Calculated properties

Pu2FrCl6 in #12 by r2SCAN+U => magnetic moment 1.22 μB/atom
Zn3Ba4Ge in #25 by r2SCAN => magnetic moment 0.05 μB/atom